First-principles data

H interstitial (H_i) near the interface, nitrided SiO2 on 4H-SiC polar faces, 1.0 Å into the 4H-SiC from interface 1, the Si face, (0001), of 4H-SiC against nitrided SiO2, bonded to 1 C + 1 Si at charge +1, bonded to 2 Si at charge -1 by r2SCAN (remark: one site in one model; a metastable level in HSE06; its depth differs with its charge; the same calculation in HSE06 missed its lab check) -> 0/-1 trap level above the valence band edge of 4H-SiC 1.38 eV